Simulation summary

Ga13Ge2 (R-3m), Cl substituting for Ga (next to 2 Ge), 1 in 26 | r2SCAN+SOC (remark: doubtful) | density of states within about 0.4 eV of the Fermi energy 0.255 states/eV per atom
silver monoxide (P4₂/mmc), neutral vacancy on the O sublattice, 32-atom supercell | PBE+D4 | density of states within about 0.4 eV of the Fermi energy 0.416 states/eV per atom
Be₈CdCu₂Mg (P4̄m2), substitutional Ni impurity at the Cu site, site fraction 1/8 | PBE | density of states within about 0.4 eV of the Fermi energy 0.156 states/eV per atom
N₅Nb₂Ti₃ (I4/mmm) | r2SCAN | density of states within about 0.4 eV of the Fermi energy 0.393 states/eV per atom
Zr3Ti3V2C4N4 (P2/m) | LDA | density of states within about 0.4 eV of the Fermi energy 0.410 states/eV per atom
Pt10AuAlAs2 (Pmmm) | r2SCAN | density of states within about 0.4 eV of the Fermi energy 0.447 states/eV per atom
N₄ScTi₃ (Pm3̄m) | rSCAN | density of states within about 0.4 eV of the Fermi energy 0.375 states/eV per atom
Mo₂NbS₈V (P6̄m2), neutral Nb on the Mo site, 36-atom supercell | r2SCAN | density of states within about 0.4 eV of the Fermi energy 0.354 states/eV per atom | spin polarization near the Fermi level -5.80 % | total spin magnetic moment of the cell 2.979 Bohr magnetons | highest spin moment of any atom 0.981 Bohr magnetons
CdPt₃ (Pm3̄m) | LDA | density of states within about 0.4 eV of the Fermi energy 0.823 states/eV per atom
In2Ga2AsSb3 (R3m), Pb substituting for In (site 2 of 2), 1 in 8 | r2SCAN | density of states within about 0.4 eV of the Fermi energy 0.099 states/eV per atom
Al₄Sr (I4/mmm), neutral vacancy on the Al sublattice (5-fold site), 25-atom supercell | r2SCAN | density of states within about 0.4 eV of the Fermi energy 0.292 states/eV per atom
Al₁₂W (Im3̄) | PBEsol | density of states within about 0.4 eV of the Fermi energy 0.322 states/eV per atom
Ge₃Si₅Sn₆ (P1), neutral vacancy on the Sn sublattice (site 6 of 6), 28-atom supercell | PBE | density of states within about 0.4 eV of the Fermi energy 0.280 states/eV per atom
AsIn₂N (Pmc2₁) | r2SCAN+D3(BJ) | density of states within about 0.4 eV of the Fermi energy 0.051 states/eV per atom
Ta2NbN3 (P-6) | revPBE | density of states within about 0.4 eV of the Fermi energy 0.121 states/eV per atom
AuAgHg2 (Pmm2), Pd substituting for Au, under -1.5% of biaxial strain in the (001) plane (on the ordered crystal's own axes), 25% Pd | PBEsol | density of states within about 0.4 eV of the Fermi energy 0.317 states/eV per atom
Fe₂SiSn (P6̄m2) | PBE | density of states within about 0.4 eV of the Fermi energy 0.841 states/eV per atom | spin polarization near the Fermi level -52.40 % | highest spin moment of any atom 1.360 Bohr magnetons
zincblende copper(II) oxide, substitutional N impurity at the O site, 25% N doping | PBE | density of states within about 0.4 eV of the Fermi energy 0.798 states/eV per atom
A7 antimony, Si on a lattice site, biaxial ε∥ = +1.5% on (0001), doping level 1/32 | PBEsol | density of states within about 0.4 eV of the Fermi energy 0.297 states/eV per atom
MoS₃SeTa (P3m1), substitutional Sb impurity at the Mo site, site fraction 1/4 | PBE+D3(BJ) | density of states within about 0.4 eV of the Fermi energy 0.458 states/eV per atom
Au₄BiIn₇ (Amm2), substitutional Sn impurity at the In site (site 5 of 5), 14.3% Sn doping | PBE | density of states within about 0.4 eV of the Fermi energy 0.353 states/eV per atom
Hf₃Se₇TaTe (P3m1), substitutional Sb impurity at the Ta site, site fraction 1/4 | rVV10 | density of states within about 0.4 eV of the Fermi energy 0.213 states/eV per atom
CoNi3Si4 (Pm) | PBEsol | density of states within about 0.4 eV of the Fermi energy 0.285 states/eV per atom
Hf₄S₆TaTe₄ (P3̄m1) | rev-vdW-DF2 | density of states within about 0.4 eV of the Fermi energy 0.329 states/eV per atom